Calculated properties

HSEsol predicts that a (11-20)-oriented ordered Mg0.4Zn0.6S0.2Te0.8 surface in R3m (4.3 Å thick) has a theoretical band gap E_g of 3.38 eV.